Computed values

formula  symmetry  method  width of the hyperbolic frequency range [eV]  mean ε2 over 800–2500 nm (interband only, no Drude term)
LaNi<sub>5</sub>Ge<sub>3</sub>  Cmcm  r2SCAN  0.00  42